DFT results

monoclinic Na3Li2AtO6 (#12); DFT-r2SCAN; electron effective mass 0.71 m0
monoclinic Na3UV2S6 (#12); DFT-r2SCAN; electron effective mass 4.40 m0
Na4Ba3As4 (Immm); r2SCAN+rVV10; electron effective mass 0.47 m0
trigonal TlGdMo2O8 (#164); DFT-r2SCAN; electron effective mass 1.60 m0
Rb2LiAlF6 (R-3m); DFT-r2SCAN; electron effective mass 0.53 m0
triclinic C24H28Co2 (#2); r2SCAN+rVV10; electron effective mass 10.00 m0
tetragonal WO3 (#113); DFT-r2SCAN; electron effective mass 1.20 m0; vs experiment: WO3 (P21/c): electron mass 0.9 m_e (298 K, approximate value)
CdV2O4 (I41/a); r2SCAN+U; electron effective mass 31.00 m0
K2MnCl2F2 (I4/mmm); r2SCAN+U; electron effective mass 0.49 m0
tetragonal BaMgAsF (#129); DFT-r2SCAN; electron effective mass 0.49 m0
trigonal CsAgTiCl6 (#149); r2SCAN+rVV10; electron effective mass 8.70 m0
KPaN2 (R-3m); DFT-r2SCAN; electron effective mass 2.50 m0